Simulation summary

The Ba_Zr defect in monoclinic ZrO2 (P21/c) (charge -1, spin 1/2, about C1 symmetry, nucleus: Zr with 7 O at 2.02 to 2.35 Å, 2.14 Å from the atom with the most spin) was studied in HSE06 hybrid DFT (remark: this charge is never the stable one; the isotropic part is numerically unsure by about 3 MHz; the isotropic part lacks core polarization), where its ⁹¹Zr principal hyperfine coupling constant of smallest magnitude equals 2.59 MHz, its A(⁹¹Zr) principal value (middle in magnitude) equals 2.64 MHz and its largest-magnitude principal value of the ⁹¹Zr hyperfine tensor equals -4.05 MHz.
H_i–O_i in A-La2O3 (charge +1, at a 6-fold site of O, C1 symmetry) was studied in r2SCAN meta-GGA, where its H–O bond length at the defect equals 0.972 angstrom, its H...O separation between the hydrogen of the defect and the closest acceptor it points towards equals 2.053 angstrom, its oxygen–oxygen bond distance in the defect centre equals 1.460 angstrom and its net spin magnetic moment equals 0 μ_B.
The ligand transfer F* + BCl3 → Cl* + BFCl2, which hands Cl to a top Zn atom (originally bonded to 4 F and 1 O) on fluorinated (10-10)-oriented wurtzite ZnO, fluorine areal density 11.9×10¹⁴ cm⁻² (1.34 nm² cell) was studied in r2SCAN+rVV10 (remark: not checked against measurements; the surface is metastable, as it has a lower form), where its energy of the most strongly bound state found relative to the separated reactants equals -2.16 eV and its ΔE (most strongly bound state found → separated products) equals 1.01 eV.
Within r2SCAN meta-GGA, rhodium diffusion by exchange with a vacancy in cubic NiSi2 (Fm-3m) (on Ni's site, paired with a vacancy of Ni) (remark: not checked against measurements; an upper bound; activation energies built on it missed their lab check) is found to have a barrier to long-range 3D migration of 4.21 eV and a highest saddle-point energy for solute jumps, relative to the most stable solute–vacancy pair of 3.66 eV.
Within r2SCAN meta-GGA, interstitial oxygen (O_i) diffusion in hexagonal TaSi2 (P6222) (remark: not checked against measurements; reaching this path from the most stable site may cost more) is found to have a migration energy for three-dimensional diffusion excluding zero-point energy of 0.68 eV and a 3D migration energy barrier Em with zero-point correction of 0.67 eV.
Within one-shot HSE06 on r2SCAN+rVV10 orbitals and geometries, a freestanding (0001)-oriented α-Al2O3 (corundum structure, R-3c) film 7 cation layers thick (indexed on a 4.8 × 4.8 × 13.0 Å cell, 2×2 cell, bare, doped with 1 Sc for Al per 78 Å² cell, dopants in the outermost cation layer) (remark: the same calculation in r2SCAN+rVV10 missed its lab check) is found to have a Sc dopant segregation energy from the center of the film (negative favors segregation) of -0.493 eV per Sc.
a 3-atom Mg cluster on Al(111) (lowest form found, unreacted with the surface) was studied in RPBE (remark: the same calculation in r2SCAN+rVV10 missed its lab check; a much lower form may have been missed; the program warned about an electronic state), where its Eb/n relative to isolated adatoms (positive = attractive) equals 0.22 eV, its energy to remove one atom from the cluster as an isolated adatom equals 0.39 eV, its E_f/atom, referenced to the bulk metal equals 0.30 eV and its cluster binding energy per atom with respect to atoms in vacuum (> 0 if bound) equals 1.03 eV.
Within r2SCAN meta-GGA, the V_Si–F complex in hexagonal Ti5Si3 (P63/mcm) (remark: not checked against measurements) is found to have a log₁₀(N_vac/N_host) for a trapped F fraction of 0.5 at T = 100 °C of -3.2, a log₁₀(N_vac/N_host) for a trapped F fraction of 0.5 at T = 400 °C of -2.3 and a log₁₀(N_vac/N_host) for a trapped F fraction of 0.5 at T = 800 °C of -1.9.